DFT results

* monoclinic Hg8Cd7PdO16 (011) surface (space group #14): DFT (r2SCAN) (remark: perhaps lowered by a distortion) surface energy γ 0.8 J m⁻²
* tetragonal Ga5SbAs4 (312) surface (space group #82): r2SCAN+rVV10 surface energy γ 0.8 J m⁻²
* Nb4VS4 (space group I4/m), (110) surface: DFT (r2SCAN) surface energy γ 0.8 J m⁻²
* tetragonal Ta7SnO (101) surface (space group #119): DFT (r2SCAN) surface energy γ 1.8 J m⁻²
* rhombohedral Ti2MnCo3 (10-14) surface (space group #166): DFT (r2SCAN) surface energy γ 2.4 J m⁻²
* tetragonal CsScTe2 (110) surface (space group #140): DFT (r2SCAN) (remark: may be polar) surface energy γ 0.6 J m⁻²
* V7Mn6Fe2 (space group P2/m), (011) surface: DFT (r2SCAN) surface energy γ 2.3 J m⁻²
* tetragonal MgBeSn2P4 (101) surface (space group #82): DFT (r2SCAN) (remark: may be polar) surface energy γ 1.0 J m⁻²
* orthorhombic Bi2In3S7 (100) surface (space group #36): r2SCAN+rVV10 surface energy γ 0.2 J m⁻²
* monoclinic Pm2Zr2O7 (100) surface (space group #4): DFT (r2SCAN) surface energy γ 1.1 J m⁻²
* tetragonal Lu2P3N7 (101) surface (space group #113): DFT (r2SCAN) surface energy γ 1.9 J m⁻²
* MgUHf22O24N16 (space group Pm), (010) surface: DFT (r2SCAN) surface energy γ 1.3 J m⁻²
* rhombohedral TaN2H2 (01-18) surface (space group #160): r2SCAN+rVV10 surface energy γ 1.4 J m⁻²
* Y4Ir3TaO14 (space group R-3m), (0001) surface: DFT (r2SCAN) surface energy γ 1.3 J m⁻²
* monoclinic MgNiIr5CdB2 (10-1) surface (space group #10): DFT (r2SCAN) surface energy γ 2.0 J m⁻²
* orthorhombic KMoO3 (111) surface (space group #65): DFT (r2SCAN) (remark: perhaps lowered by a distortion) surface energy γ 0.3 J m⁻²